First-principles data

When BaTiO3 (P4mm, tetragonal) (tetragonal perovskite structure, in tension along [001], other stresses relaxed) is calculated with r2SCAN meta-GGA (remark: in r2SCAN the structure is unstable, or nearly so, even before it's strained; the structure may change to another form before the highest stress), the shortest Ba–O bond length at peak stress among bonds present in the unstrained crystal is 2.65 Å, the largest separation of initially neighbouring barium and oxygen atoms at the highest stress reached is 3.22 Å, the shortest Ti–O bond length at peak stress among bonds present in the unstrained crystal is 1.79 Å and the largest separation of initially neighbouring titanium and oxygen atoms at the highest stress reached is 1.99 Å.